Within harmonic transition-state theory on RPBE//rev-vdW-DF2, the loss of one H atom from adsorbed PH3 to the Mo(110) surface, leaving PH2* and H* (remark: no saddle, as the path falls straight to the products; a reactant or product has no intact minimum; further bonds break past the saddle) is found to have a log10 of the reverse rate constant in s⁻¹ at 300 °C, per site at unit coverages of 4.3.

Within harmonic transition-state theory on RPBE//rev-vdW-DF2, the reaction N(CH3)2* + N2H4* → HN(CH3)2* + NH2NH* on Hf/N-terminated HfN(100) (remark: the program warned about an electronic state; a lower minimum than the products' lies just after the saddle) is found to have a log10 of the reverse rate constant in s⁻¹ at 300 °C, per site at unit coverages of 11.9.

Within harmonic transition-state theory on optB88-vdW//rev-vdW-DF2, the reaction Ru(PF3)* → Ru* + PF3* on Al-terminated RuAl(100) (remark: the same calculation in rev-vdW-DF2 missed its lab check on barriers; an adsorbate has partly split) is found to have a log10 of the reverse rate constant in s⁻¹ at 300 °C, per site at unit coverages of -0.4.

the loss of one O atom from adsorbed O3 to the Ru(10-11) surface, leaving O2* and O* was studied in harmonic transition-state theory on optB88-vdW//rev-vdW-DF2 (remark: the same calculation in rev-vdW-DF2 missed its lab check on barriers; it probably has a faster way to split; no saddle, as the path falls straight to the products; a reactant or product has no intact minimum), where its log10 of the reverse rate constant in s⁻¹ at 300 °C, per site at unit coverages equals -10.5.

Ti(CH3)Cl3(ads) + AlH3(ads) → Ti(CH3)Cl2(ads) + AlH3Cl(ads) on Al-terminated γ-TiAl(110) was studied in harmonic transition-state theory on optB88-vdW//rev-vdW-DF2 (remark: the same calculation in rev-vdW-DF2 missed its lab check on barriers; a bond is so stretched that an adsorbate may be little more than its pieces), where its log10 of the reverse rate constant in s⁻¹ at 300 °C, per site at unit coverages equals 2.3.

scission of surface-bound Al(CH2CHCH2)(CH3)2 into surface-bound Al(CH2CHCH2)(CH3) and CH3 on the Al/Co termination of CoAl(110) was studied in harmonic transition-state theory on RPBE//rev-vdW-DF2 (remark: the path may not begin at the reactant's pose), where its log10 of the reverse rate constant in s⁻¹ at 300 °C, per site at unit coverages equals 5.1 and its log10 of the reactive sticking coefficient at 300 °C equals -0.5.

Within harmonic transition-state theory on RPBE//rev-vdW-DF2, cyclo[CH2CH2CH2CHCH]* → cyclo[CH2CH2CHCHCH]* + H* on Cu(111) is found to have a log10 of the reverse rate constant in s⁻¹ at 300 °C, per site at unit coverages of 9.2 and a log10 of the reactive sticking coefficient at 300 °C of -18.9.

Within harmonic transition-state theory on rev-vdW-DF2, the conversion of TaBr5* + H* to TaBr4* + HBr* on the N termination of ε-TaN(10-11) (remark: this method missed its lab check on barriers; only an estimate, as no saddle converged; a reactant or product has no intact minimum) is found to have a log10 of the reverse rate constant in s⁻¹ at 300 °C, per site at unit coverages of -1.4.

the reaction O2* → 2 O* on Si-terminated hexagonal MoSi2(10-11) was studied in harmonic transition-state theory on optB88-vdW//rev-vdW-DF2 (remark: the same calculation in rev-vdW-DF2 missed its lab check on barriers; a lower minimum than the products' lies just after the saddle; it probably has a faster way to split), where its log10 of the reverse rate constant in s⁻¹ at 300 °C, per site at unit coverages equals -21.9.

Within harmonic transition-state theory on RPBE//rev-vdW-DF2, the reaction Ni(CH2CHCH2)(Cp)* → Ni(cyclo[CCHCHCHCH])(CH2CHCH2)* + H* on Ni(111) is found to have a log10 of the reverse rate constant in s⁻¹ at 300 °C, per site at unit coverages of 0.0 and a log10 of the reactive sticking coefficient at 300 °C of -11.6.

the reaction IrCp(CO)2* → IrCp(CO)* + CO* on Ir(211) was studied in harmonic transition-state theory on optB88-vdW//rev-vdW-DF2 (remark: the same calculation in rev-vdW-DF2 missed its lab check on barriers; it probably has a faster way to split), where its log10 of the reverse rate constant in s⁻¹ at 300 °C, per site at unit coverages equals 6.5 and its log10 of the reactive sticking coefficient at 300 °C equals 0.0.

the loss of one H atom from adsorbed SiH(CH3)3 to the W(110) surface, leaving Si(CH3)3* and H* was studied in harmonic transition-state theory on rev-vdW-DF2 (remark: this method missed its lab check on barriers; it probably has a faster way to split; no saddle was found on the path; a reactant or product has no intact minimum), where its log10 of the reverse rate constant in s⁻¹ at 300 °C, per site at unit coverages equals 5.5.

Within harmonic transition-state theory on r2SCAN+rVV10//rev-vdW-DF2, the surface reaction Ti(CH3)2Cl2_ads + H_ads → Ti(CH3)Cl2_ads + CH4_ads on Al-terminated Al3Ti(110) (remark: the same calculation in rev-vdW-DF2 missed its lab check on barriers; may include the slab's own magnetism) is found to have a log10 of the reverse rate constant in s⁻¹ at 300 °C, per site at unit coverages of -0.5.

SiHBr* → SiBr* + H* on the Si-terminated TaSi2(10-12) surface was studied in harmonic transition-state theory on optB88-vdW//rev-vdW-DF2 (remark: the same calculation in rev-vdW-DF2 missed its lab check on barriers), where its log10 of the reverse rate constant in s⁻¹ at 300 °C, per site at unit coverages equals 10.6.

Within harmonic transition-state theory on rev-vdW-DF2, the splitting of surface-bound HBr into adsorbed bromine and hydrogen atoms on Al/Sc-terminated Al3Sc(111) (remark: this method missed its lab check on barriers; the saddle is mainly another motion than the bond's breaking) is found to have a log10 of the reverse rate constant in s⁻¹ at 300 °C, per site at unit coverages of -2.6 and a log10 of the reactive sticking coefficient at 300 °C of 0.0.

Within harmonic transition-state theory on RPBE//rev-vdW-DF2, the reaction SiCl3N(CH3)2* → SiCl2N(CH3)2* + Cl* on Si-terminated C49-TiSi2(021) (axes a < c < b) is found to have a log10 of the reverse rate constant in s⁻¹ at 300 °C, per site at unit coverages of -1.4 and a log10 of the reactive sticking coefficient at 300 °C of -19.0.

Within harmonic transition-state theory on RPBE//rev-vdW-DF2, scission of surface-bound SiCl2SiCl3 into surface-bound SiCl3 and SiCl2 on the Co/Si termination of CoSi(100) (remark: the saddle has no imaginary mode on a rigid slab; the barrier may be far too high, as the path may not begin at the reactant's lowest pose) is found to have a log10 of the reverse rate constant in s⁻¹ at 300 °C, per site at unit coverages of 6.4.

the reaction Mo(N(CH3)2)4(NH)* → Mo(N(CH3)2)4* + NH* on Mo/N-terminated β-Mo2N(001) was studied in harmonic transition-state theory on r2SCAN+rVV10//rev-vdW-DF2 (remark: the same calculation in rev-vdW-DF2 missed its lab check on barriers; may include the slab's own magnetism), where its log10 of the reverse rate constant in s⁻¹ at 300 °C, per site at unit coverages equals 2.8.

Within harmonic transition-state theory on r2SCAN+rVV10//rev-vdW-DF2, the reaction Hhfac* → hfac* + H* on Al-terminated θ-CuAl2(001) (Hhfac: hexafluoroacetylacetone (enol), hfac: hexafluoroacetylacetonate) (remark: the same calculation in rev-vdW-DF2 missed its lab check on barriers; the surface itself rearranges) is found to have a log10 of the reverse rate constant in s⁻¹ at 300 °C, per site at unit coverages of 3.4.

Within harmonic transition-state theory on RPBE//rev-vdW-DF2, the reaction C6H6* → cyclo[CCHCHCHCHCH]* + H* on Ru/Si-terminated CsCl-type RuSi(110) (remark: the barrier may be too low, as DFT didn't follow the whole path) is found to have a log10 of the reverse rate constant in s⁻¹ at 300 °C, per site at unit coverages of 9.0 and a log10 of the reactive sticking coefficient at 300 °C of -15.9.

Within harmonic transition-state theory on rev-vdW-DF2, the reaction Mo((CH3)3CN)(N(CH3)2)* → Mo(N(CH3)2)* + (CH3)3CN* on Si-terminated Mo5Si3(110) (remark: this method missed its lab check on barriers; no saddle was found on the path) is found to have a log10 of the reverse rate constant in s⁻¹ at 300 °C, per site at unit coverages of 9.2.

Within harmonic transition-state theory on r2SCAN+rVV10//rev-vdW-DF2, the reaction NO* → N* + O* on Sc/Si-terminated ScSi(010) (axes c < a < b) (remark: the same calculation in rev-vdW-DF2 missed its lab check on barriers; the program warned about an electronic state) is found to have a log10 of the reverse rate constant in s⁻¹ at 300 °C, per site at unit coverages of -7.8.

Within harmonic transition-state theory on RPBE//rev-vdW-DF2, the elementary step SiCl2F2* → SiClF2* + Cl* on the Si-terminated (011) surface of PtSi (axes b < a < c) is found to have a log10 of the reverse rate constant in s⁻¹ at 300 °C, per site at unit coverages of -4.9 and a log10 of the reactive sticking coefficient at 300 °C of -12.0.

CHNH(ads) → HCN(ads) + H(ads) on Si-terminated tetragonal WSi2(112) was studied in harmonic transition-state theory on r2SCAN+rVV10//rev-vdW-DF2 (remark: the same calculation in rev-vdW-DF2 missed its lab check on barriers; the surface itself rearranges), where its log10 of the reverse rate constant in s⁻¹ at 300 °C, per site at unit coverages equals 0.7.